Computed values

We ran LDA on LiMgP (space group R-3m) and found that its average electron effective mass is 0.32 mₑ.

When Na2YBiTe4 (space group P2/m) (+1% biaxial strain in the (100) plane) is calculated with LDA, the theoretical lowest direct band-gap energy E_dir is 1.314 eV.

We ran HSE06 on InGa2BPN3 (space group Cm) and found that its theoretical lowest direct band-gap energy E_dir is 0.656 eV and its orientationally averaged effective hole mass (harmonic average) is 0.283 mₑ.

When NaBHfO4 (space group I-4) (on the lattice of NaBTiO4) is calculated with HSE06 (remark: without LO-TO splitting), the highest optical phonon frequency at Γ is 965 cm^-1.